Computed values

[HSE06 ΔSCF on r2SCAN geometries] alpha-quartz silica, Zr_Si–Cuᵢ center, charge +1, atom: Zr with 4 O at 1.91 to 2.00 Å, part of the defect (remark: such values missed their lab check, which had only other elements): ΔE_B(Zr 3d) relative to Zr_Si (q = 0) = 1.14 eV
[r2SCAN ΔSCF] Hf₀.₅Zr₀.₅O₂ (orthorhombic) between TiN(111) contacts, Zr atom (bonded to 6 O at 2.08 to 2.40 Å and 1 F at 2.15 Å; bonded to the added F; 2.8 Å into the orthorhombic Hf0.5Zr0.5O2 from the electrode's outer plane that the polarization points towards) at F on O's site (1.1 Å outside the electrode's outer plane that the polarization points towards) in a stack (remark: atoms' shifts narrowly missed their lab check; one small model of the interface; includes a wider rearrangement of the stack; atoms move off their sites; the stack's own moments are left out; without the defect, a final state screened by an electron from the metal, up to 1 eV under the poorly screened one; a final state screened by an electron from the metal, up to 1 eV under the poorly screened one): Zr 3d CLS vs. the same atom with the defect absent = -0.10 eV
[r2SCAN ΔSCF] C-type scandium oxide, Al_Sc–Zr_Sc center, charge -1, on the Sc site with 6 O at 2.12 Å and the Sc site with 6 O at 2.08 to 2.16 Å, atom: Zr with 6 O at 2.06 to 2.35 Å, part of the defect (remark: such values missed their lab check, which had only other elements): ΔE_B(Zr 3d) relative to Zr_Sc (q = +1) = -1.97 eV, initial-state contribution to the Zr 3d core-level shift relative to substitutional Zr on the Sc site in charge state +1 = -1.22 eV, Zr 3d XPS shift due to final-state effects (referenced to zirconium substituting for scandium in the +1 charge state) = -0.75 eV
[HSE06 ΔSCF on r2SCAN geometries] zircon (ZrSiO₄), La_Zr, charge -1, atom: Zr with 8 O at 2.12 to 2.39 Å, 3.7 Å from the defect (remark: such values missed their lab check, which had only other elements): ΔBE(Zr 3d) vs. defect-free bulk = -0.29 eV
[r2SCAN ΔSCF] beta-gallium oxide, Zn_Ga–Zr_Ga center, charge 0, on the Ga site with 6 O at 1.94 to 2.07 Å, atom: Zr with 6 O at 1.97 to 2.23 Å, part of the defect (remark: such values missed their lab check, which had only other elements): ΔE_B(Zr 3d) relative to Zr_Ga (q = +1) = -0.57 eV, initial-state contribution to the Zr 3d core-level shift relative to substitutional Zr on the Ga site in charge state +1 = -0.57 eV, Zr 3d XPS shift due to final-state effects (referenced to zirconium substituting for gallium in the +1 charge state) = 0.00 eV
[r2SCAN ΔSCF on HSE06 geometries] orthorhombic Hf0.5Zr0.5O2(100) on amorphous SiO2, Zr atom (bonded to 6 O at 2.10 to 2.30 Å and 1 Cl at 2.42 Å; bonded to the added Cl; 1.7 Å into the orthorhombic Hf0.5Zr0.5O2 from the interface) at an O vacancy with added Cl (charge 0; spin moment 1 μB; 0.6 Å into the orthorhombic Hf0.5Zr0.5O2 from the interface) in a stack (remark: atoms' shifts narrowly missed their lab check; one small model of the interface; the alloy is an ordered stand-in; the mean of any spin-split line): Zr 3d core-level binding-energy shift relative to the mean line inside the defect-free orthorhombic Hf₀.₅Zr₀.₅O₂ = -1.75 eV
[r2SCAN ΔSCF on HSE06 geometries] Si(001)/SiO₂/Hf₀.₅Zr₀.₅O₂ stack, Zr atom (bonded to 6 O at 1.96 to 2.35 Å; 2.0 Å from the defect's centre; 0.3 Å into the amorphous SiO2 from the SiO2/Hf0.5Zr0.5O2 interface nearest the channel's lower face) at an O vacancy (charge 0; 0.1 Å into the amorphous SiO2 from the SiO2/Hf0.5Zr0.5O2 interface nearest the channel's lower face) in a stack (remark: atoms' shifts narrowly missed their lab check; one small model of the interface; without the defect, a final state kept from drawing electrons into an empty level; a final state kept from drawing electrons into an empty level): Zr 3d CLS vs. the same atom with the defect absent = -1.03 eV
[PBEsol ΔSCF on r2SCAN geometries] baddeleyite (zirconia), Y_Zr–V_O center, charge -1, on the O site with 3 Zr at 2.05 to 2.16 Å, atom: Zr with 6 O at 2.05 to 2.31 Å, 2.0 Å from the defect (remark: such values missed their lab check, which had only other elements): ΔBE(Zr 3d) vs. defect-free bulk = -1.11 eV
[PBEsol ΔSCF on HSE06 geometries] a-ZrO₂-coated a-Al₂O₃, Zr atom (bonded to 6 O at 2.04 to 2.35 Å; 2.3 Å from the defect's centre; 4.2 Å into the amorphous ZrO2 from the interface) at an O vacancy (charge 0; 5.6 Å into the amorphous ZrO2 from the interface) in a stack (remark: atoms' shifts narrowly missed their lab check; one small model of the interface): Zr 3d CLS vs. mean BE inside defect-free a-ZrO₂ = -0.87 eV, Zr 3d core-level shift in the initial-state approximation, relative to the average for atoms inside the amorphous ZrO₂ in the absence of the defect = -0.01 eV, final-state shift ΔE_FS(Zr 3d) vs. the mean line inside a-ZrO₂ without the defect = -0.86 eV